Simulation summary

| Formula | Symmetry | Case | Theory | Remark | Largest local spin magnetic moment μ_spin [μB] |
|---|---|---|---|---|---|
| VGaO3 | Cmcm, No. 63 | (0 1 0) facet, film thickness 18.1 Å | r²SCAN | not the ground state | 1.723 |